First-principles data

Task: estimate the r2SCAN result for Ag$_3$SO$_4$ (space group #164).
Answer: mass per unit volume 5.77 g/cm³ and cohesive energy (E$_{coh}$) 3.68 eV atom⁻¹